Au5Cu7 (space group C2/m), neutral Au vacancy (next to 2 Au and 10 Cu), 36-atom cell by GGA-PBEsol => density of electronic states g(E) within roughly 0.4 eV on either side of the Fermi level 0.313 states/eV per atom
tetragonal MgZr2Al (space group No. 123), neutral interstitial argon (Ar_{i}), 36-atom simulation cell by HSE12s => density of electronic states g(E) within roughly 0.4 eV on either side of the Fermi level 0.630 states/eV per atom
Ti6CuTe2 (space group P-62m) by r²SCAN+SOC => density of electronic states g(E) within roughly 0.4 eV on either side of the Fermi level 0.758 states/eV per atom
orthorhombic TiSi (titanium monosilicide) (space group No. 65), neutral missing silicon atom (v_{Si}), 32-atom simulation cell by WC => density of electronic states g(E) within roughly 0.4 eV on either side of the Fermi level 0.672 states/eV per atom
Mg4Pd5Bi4 (space group R3m), In substituting for Mg (13-fold site), 25% In by optB86b-vdW => density of electronic states g(E) within roughly 0.4 eV on either side of the Fermi level 0.346 states/eV per atom
orthorhombic Sc3ZrN4 (space group No. 65), neutral missing nitrogen atom (v_{N}) (next to 4 Sc and 2 Zr), 32-atom simulation cell by r²SCAN => density of electronic states g(E) within roughly 0.4 eV on either side of the Fermi level 0.198 states/eV per atom
tetragonal Ti2Ru (space group No. 139), titanium-site tantalum (Ta_{Ti}), 1 of 18 replaced by r²SCAN-L => density of electronic states g(E) within roughly 0.4 eV on either side of the Fermi level 0.941 states/eV per atom
triclinic In5AlN5As (space group No. 1), neutral interstitial oxygen (O_{i}), 24-atom simulation cell by AM05 => density of electronic states g(E) within roughly 0.4 eV on either side of the Fermi level 0.066 states/eV per atom
monoclinic Sr3Zn2Al7 (space group No. 12), neutral missing strontium atom (v_{Sr}) (16-fold site), 36-atom simulation cell by HISS => density of electronic states g(E) within roughly 0.4 eV on either side of the Fermi level 0.302 states/eV per atom
trigonal Ir3RhAl6 (space group No. 156), neutral missing iridium atom (v_{Ir}) (site 2 of 3), 30-atom simulation cell by r²SCAN => density of electronic states g(E) within roughly 0.4 eV on either side of the Fermi level 0.425 states/eV per atom
orthorhombic Hf2FePdCu2Al2 (space group No. 25), neutral missing hafnium atom (v_{Hf}), 32-atom simulation cell by r²SCAN => density of electronic states g(E) within roughly 0.4 eV on either side of the Fermi level 0.492 states/eV per atom, total spin magnetic moment of the cell 0.000 μ_B, maximum spin magnetic moment on a single atom 2.402 μ_B
tetragonal Hf2Ti3CN4 (space group No. 107), hafnium-site zirconium (Zr_{Hf}) (next to 1 C and 5 N), dopant: Zr, 25% by LDA => density of electronic states g(E) within roughly 0.4 eV on either side of the Fermi level 0.369 states/eV per atom
TiCoSi (space group P-62m) by HSE06 => density of electronic states g(E) within roughly 0.4 eV on either side of the Fermi level 0.330 states/eV per atom
tetragonal Mg2Ga5 (space group No. 139), neutral magnesium-on-gallium antisite (Mg_{Ga}) (9-fold site), 28-atom simulation cell by r²SCAN => density of electronic states g(E) within roughly 0.4 eV on either side of the Fermi level 0.244 states/eV per atom
hexagonal Ti4AlAsN2 (space group No. 187), neutral missing nitrogen atom (v_{N}), 32-atom simulation cell by GGA-PBEsol => density of electronic states g(E) within roughly 0.4 eV on either side of the Fermi level 0.547 states/eV per atom
tetragonal Zr2RhNiCu2In2 (space group No. 115), neutral missing nickel atom (v_{Ni}), 32-atom simulation cell by OFR2 => density of electronic states g(E) within roughly 0.4 eV on either side of the Fermi level 0.582 states/eV per atom
Ba4BiSe2 (space group I41/amd), neutral Se vacancy, 28-atom cell by r²SCAN+SOC (remark: doubtful: the average over energy may be far from the value at the Fermi level itself, and can even change the other way) => density of electronic states g(E) within roughly 0.4 eV on either side of the Fermi level 0.727 states/eV per atom
hexagonal Cr4InAlC2 (space group No. 187), neutral chromium-on-indium antisite (Cr_{In}), 32-atom simulation cell by HSEsol => density of electronic states g(E) within roughly 0.4 eV on either side of the Fermi level 0.223 states/eV per atom, degree of spin polarisation around EF -3.78 %, total spin magnetic moment of the cell 33.53 μ_B, maximum spin magnetic moment on a single atom 3.841 μ_B
tetragonal TaPd5Al (space group No. 123), neutral missing palladium atom (v_{Pd}) (12-fold site), 28-atom simulation cell by r²SCAN => density of electronic states g(E) within roughly 0.4 eV on either side of the Fermi level 0.386 states/eV per atom
Cr4SnSe8 (space group F-43m) by LDA => density of electronic states g(E) within roughly 0.4 eV on either side of the Fermi level 0.368 states/eV per atom, degree of spin polarisation around EF 57.75 %, maximum spin magnetic moment on a single atom 2.818 μ_B
cubic UNi4Zn (space group No. 216), zinc-site copper (Cu_{Zn}), 1 of 4 replaced by HSE06 => density of electronic states g(E) within roughly 0.4 eV on either side of the Fermi level 0.670 states/eV per atom
orthorhombic La2Pt3InGa4 (space group No. 21), gallium-site lead (Pb_{Ga}) (site 1 of 3), 1 of 12 replaced by optB86b-vdW => density of electronic states g(E) within roughly 0.4 eV on either side of the Fermi level 0.539 states/eV per atom
hexagonal Ta3AlC2 (space group No. 194) by r²SCAN => density of electronic states g(E) within roughly 0.4 eV on either side of the Fermi level 0.172 states/eV per atom
tetragonal Tl2CuNiF6 (space group No. 123), neutral missing fluorine atom (v_{F}) (next to 1 Cu and 1 Ni), 30-atom simulation cell by r²SCAN (remark: not the ground state) => density of electronic states g(E) within roughly 0.4 eV on either side of the Fermi level 0.120 states/eV per atom, degree of spin polarisation around EF -97.05 %, total spin magnetic moment of the cell 8 μ_B, maximum spin magnetic moment on a single atom 1.757 μ_B
rhombohedral Sc2BiTe (space group No. 160), neutral interstitial carbon (C_{i}), 28-atom simulation cell by HSE03 => density of electronic states g(E) within roughly 0.4 eV on either side of the Fermi level 0.414 states/eV per atom
trigonal PtSSe (space group No. 156), neutral selenium self-interstitial (Se_{i}), 36-atom simulation cell by r²SCAN+D3(BJ) => density of electronic states g(E) within roughly 0.4 eV on either side of the Fermi level 0.169 states/eV per atom
cubic Pt3Bi2Se2 (space group No. 199), platinum-site palladium (Pd_{Pt}), 1 of 12 replaced by TM => density of electronic states g(E) within roughly 0.4 eV on either side of the Fermi level 0.264 states/eV per atom
monoclinic Ru5Rh7 (space group No. 10), rhodium-site palladium (Pd_{Rh}) (next to 5 Rh and 7 Ru), 1 of 14 replaced by GGA-PBEsol => density of electronic states g(E) within roughly 0.4 eV on either side of the Fermi level 1.054 states/eV per atom
monoclinic Hf3TaNb3C7 (space group No. 8), neutral missing hafnium atom (v_{Hf}) (site 3 of 3), 42-atom simulation cell by OFR2 => density of electronic states g(E) within roughly 0.4 eV on either side of the Fermi level 0.262 states/eV per atom
orthorhombic SrPd2SnAs (space group No. 67) by r²SCAN => density of electronic states g(E) within roughly 0.4 eV on either side of the Fermi level 0.467 states/eV per atom
Sc4RhZnGa2 (space group R-3m) by r²SCAN-L => density of electronic states g(E) within roughly 0.4 eV on either side of the Fermi level 0.542 states/eV per atom
TaRu3B (space group Pm-3m), neutral Ru interstitial, 40-atom cell by BLYP => density of electronic states g(E) within roughly 0.4 eV on either side of the Fermi level 0.425 states/eV per atom